First-principles data

Q: What does HSE06 give for a neutral missing copper atom in SnCu2Au2 (space group P4/mbm) (30-atom cell, from the pure elements) (remark: doubtful: it includes the strain energy of another functional's geometry)?
A: The defect formation energy is 0.16 eV.

Q: What does HSE06 give for a neutral O vacancy (site 3 of 4) in HFeO2 (space group P1) (32-atom cell, from the pure elements) (remark: doubtful: it includes the strain energy of another functional's geometry)?
A: The defect formation energy is 3.93 eV.

Task: estimate the HSE06 result for a neutral nitrogen interstitial in IrNb2Ta (space group P4_2/mmc) (32-atom cell, from the pure elements) (remark: doubtful: it includes the strain energy of another functional's geometry).
Answer: defect formation energy 0.58 eV

Q: What does r2SCAN+D4 give for a neutral boron-on-phosphorus antisite defect in Ga3BN3P (space group P3m1) (32-atom cell, from the pure elements) (remark: doubtful)?
A: The defect formation energy is 3.18 eV.

Q: What does r2SCAN give for a neutral missing copper atom (next to 8 Cu and 4 Pd) in Cu6PdRh (space group P4/mmm) (32-atom cell, from the pure elements)?
A: The defect formation energy is 1.16 eV.

Q: What does r2SCAN give for a neutral La vacancy in La2NiIn10 (space group I4/mmm) (26-atom cell, from the pure elements) (remark: doubtful)?
A: The defect formation energy is 2.22 eV.

Task: estimate the PET-MAD-S 1.6 (machine-learned potential) result for a neutral indium-on-aluminum antisite defect in ordered In0.75Al0.25As (space group P3m1) (32-atom cell, from the pure elements).
Answer: defect formation energy 0.31 eV

Q: What does BEEF-vdW give for a neutral missing arsenic atom (site 1 of 3) in ordered InP0.25As0.75 (space group Pmn2_1) (32-atom cell, from the pure elements) (remark: doubtful: it includes the strain energy of another functional's geometry)?
A: The defect formation energy is 1.63 eV.